HISS predicts that the point defect N_O in ferroelectric orthorhombic hafnium(IV) oxide (on the O site with 3 Hf neighbours at a mean 2.10 Å, net spin 1 μB at charge +4 and 0 μB at charge +3) (remark: it has rearranged away from the named sites; one charge is never the lowest (negative U); such values missed their lab check) has an emission FWHM at 0 K for electron capture in charge state +4 of 0.61 eV. optB88-vdW on rev-vdW-DF2 geometries gives an ordered monolayer of the alkyne C8H6 (R-C≡CH → RCC* + ½ H2, R = phenyl) on bare Co(0001) (3.17 molecules per nm², 1 per cell) (remark: not checked against measurements; uncertain by about 0.2 μB) a spin moment of the ferromagnetic slab after coating minus that before of -1.6 μB per molecule. r2SCAN gives the 10 non-hydroxyl O atoms (those within 4 Å of the defect) at interstitial H (charge -1; as a hydroxyl; nearest metals Zn at 2.4 Å, In at 2.4 Å, Zn at 2.4 Å, In at 2.5 Å and Zn at 2.9 Å) in amorphous In-Ga-Zn oxide (In:Ga:Zn = 5:1:6) (remark: not checked against measurements; a learned potential made the glass; the structure isn't a minimum in HSE06; it may ionize in a larger cell; metals trap two of the electrons, and in HSE06 such forms are almost never as stable as charge +1; without the cell's charged background, about 0.2 eV higher per unit of positive charge) an average initial-state O 1s core-level binding energy shift relative to the same atoms in the defect-free structure of 0.04 eV. r²SCAN+rVV10 predicts that the reaction La-O-H* + TiCl4 → La-O-TiCl3* + HCl (next cycle's ligand exchange; following O-H* + LaCp3 → O-La(C5H5)2* + CpH and then O-La(C5H5)2* + H2O → O-La(C5H5)(OH)* + CpH and then O-La(C5H5)(OH)* + H2O → O-La(OH)2* + CpH; the grafted La is bonded to two O and two OH of the surface) on (101)-oriented alpha-cristobalite SiO2 with a silanol number of 4.9 OH/nm2 (all single silanols) (1.63 nm² cell) (remark: the starting surface has a lower form) has a d_Ti–O (newly formed bond, final state) of 1.67 angstrom. optB88-vdW on rev-vdW-DF2 geometries gives an ordered monolayer of the sulfonic acid C18H38O3S (R-SO3H → RSO3* + H*, R = octadecyl, H* on a surface anion) on pristine (0001) surface of hexagonal La2O3 (3.74 molecules per nm², 2 per cell) (remark: not checked against measurements; includes a rearrangement of the surface) a ΔE_rxn per molecule (vs uncoated surface + gas, negative if favourable) of -4.76 eV. rev-vdW-DF2 gives the dissociation of adsorbed cyclo[CH(SiI)CHCHCHCH] into adsorbed Cp and SiI on the Si-terminated C49-TiSi2(021) surface (lattice parameters a < c < b) (remark: this method missed its lab check) an activation energy from the adsorbed reactant of 0.61 eV. r²SCAN+rVV10 predicts that a surface Ga atom (bonded to 3 N, and to Cl of the adsorbate; level with the adsorbate-free surface's top heavy atom; one of 2 alike) beside intact adsorbed AlCl3 on clean GaN(10-10) (coverage 1.01 per nm²) (remark: at best metastable, as a reacted form is lower) has a Ga-N bond length (min) of 1.84 angstrom, a maximum Ga–N bond length of 1.96 angstrom and a distance from surface Ga to the bonded Cl atom of the adsorbate of 2.37 angstrom. harmonic transition-state theory on rev-vdW-DF2 predicts that the reaction Co(CH3N(CH3)CH2CHN(CH3)CH3)* → Co* + CH3N(CH3)CH2CHN(CH3)CH3* on Co/Si-terminated CoSi2(110) (remark: this method missed its lab check on barriers) has a log10 of the forward rate coefficient in s⁻¹ at 200 °C of 10.5, a log10 of the forward rate coefficient in s⁻¹ at 300 °C of 11.0, a log10 of the forward rate coefficient in s⁻¹ at 400 °C of 11.3 and a log10(k_rev/s⁻¹) at 300 °C, per site at unit coverages of 6.2. HSE06 predicts that a missing oxygen atom near the interface of o-HfO2(100) on a-SiO2 (3.0 Å into the amorphous SiO2 from interface 1, at a site bonded to 2 Si) (remark: one site in one model) has a net spin magnetic moment in charge state +2 of 0.00 μB and a d_min(Si–Si) across the vacancy, q = +2 of 4.62 angstrom. r²SCAN on r²SCAN+rVV10 geometries predicts that the adsorbed product of the step N-H* + TiCl4 → N-TiCl3* + HCl on AlN(10-10) fully covered with Al-NH2 and N-H groups (one NH2 per top Al, one H per top N) (coverage 1.08 per nm²) (remark: the product may have lower forms) has an adsorbate-induced vacuum level shift relative to the adsorbate-free surface of 2.31 eV. ωB97M-V/SMD//B3LYP-D4 predicts that the fourth transition state in the aqueous cleavage of the Si-O bond of SiF-O at a corner of the cube Si8O12, whose other corners bear H (a cluster model of SiO2) by HF2⁻ (3 further explicit waters, etchant at 1 mol/L, associative path; at this point: Si-O breaks) has a Si-O Wiberg bond order (bond to the leaving group) of 0.07, a charge of the central Si in Knizia's intrinsic atomic orbital scheme of 1.99 e and a partial charge on the leaving oxygen from intrinsic atomic orbital analysis of -0.90 e. HSE06 gives a nearest-neighbor Hf_In–V_Ga pair in indium gallium zinc oxide (InGaZnO4) (space group P2/m) (with its cations ordered, on the In site with 6 O neighbours at a mean 2.19 Å, net spin 1 μB at charge -1 and 0 μB at charge -2) (remark: such values missed their lab check) a Franck–Condon energy EFC in final charge state -1, from the ground-state geometry of initial charge state -2 of 0.89 eV, a SHR in charge state -1, from the geometry of charge state -2 of 34, an effective phonon energy at charge -1, -1/-2 configuration coordinate of 21 meV, a Franck–Condon energy EFC in final charge state -2, from the ground-state geometry of initial charge state -1 of 1.29 eV, a SHR in charge state -2, from the geometry of charge state -1 of 40 and an effective phonon energy at charge -2, -1/-2 configuration coordinate of 28 meV.